{"compound": "Nb 2-atom cluster supported on TiN(111) with a complete NH layer occupying the next layer of N sites", "system": "most stable isomer lying flat on the surface", "method": "r²SCAN+rVV10", "remark": "an idealized termination", "shortest Nb-Nb distance within the cluster [Å]": 2.72, "shortest distance to a surface N atom [Å]": 1.99, "net Bader charge on the cluster [e]": 2.11, "net Hirshfeld spin moment on the cluster [μB]": 1.0, "adhesion energy against the free cluster frozen in this shape (positive if bound) [eV]": 7.35}
{"compound": "supported cluster of 5 niobium atoms on bare β-Mo2N(001)", "system": "most stable isomer lying flat on the surface", "method": "DFT-PBEsol", "shortest Nb-Nb distance within the cluster [Å]": 2.52, "shortest distance to a surface N atom [Å]": 2.00, "net Bader charge on the cluster [e]": 1.43, "net Hirshfeld spin moment on the cluster [μB]": 0.0, "adhesion energy against the free cluster frozen in this shape (positive if bound) [eV]": 19.19}